DFT results

ordered PbHf₀.₅Ti₀.₅O₃ in Cm; DFT-HSE06 (remark: doubtful: it includes the strain energy of another functional's geometry); mixing energy relative to PbHfO₃ and PbTiO₃ in the Ima2 structure: 3.171 meV per atom